First-principles data

Na3Sb2Te2O12F (space group Cm); HSE06; calculated least direct gap: 2.50 eV; calculated band gap with spin-orbit coupling: 2.47 eV
Ni<sub>3</sub>Pt<sub>6</sub>InSn<sub>2</sub>Sb<sub>6</sub> (space group No. 63); r²SCAN; bulk modulus: 136 GPa
TlBaPtTaO6 (space group F-43m); r²SCAN; density: 10.30 g/cm³; energy above competing phases: 139 meV/atom; cohesive energy: 5.48 eV/atom
Pb31BiTe32 (space group Pm-3m); r²SCAN+rVV10; volume: 34.1 Å³/atom
GdSb<sub>8</sub>(BF<sub>3</sub>)<sub>2</sub>(BF<sub>4</sub>)<sub>5</sub>F<sub>38</sub>(11-2) surface (space group No. 8); r²SCAN+rVV10 (remark: perhaps lowered by a distortion); surface energy: 0.15 J/m2
W<sub>4</sub>Si<sub>8</sub>O<sub>27</sub> (space group No. 75); HSE06; calculated band gap: 1.75 eV
Ni4Pt4Cu6Sb5 (space group I-4); r²SCAN; shear modulus: 33 GPa; Young's modulus: 90 GPa
LiPt<sub>4</sub>Cu<sub>7</sub> (space group No. 10); r²SCAN; volume: 12.8 Å³/atom
Zr3WRe5 (space group R-3), (02-21) surface; r²SCAN; surface energy: 3.10 J/m2
MgSn(BO3)2 (space group R-3), (10-14) surface; r²SCAN; ionization potential: 7.13 eV
Cs<sub>2</sub>SnTe<sub>4</sub> (space group No. 12); r²SCAN+rVV10; volume: 45.0 Å³/atom
GdAg<sub>16</sub>Al<sub>7</sub>B<sub>8</sub>O<sub>32</sub> (space group No. 82); r²SCAN (remark: the magnetic order is undecided); magnetic moment: 0.11 μB/atom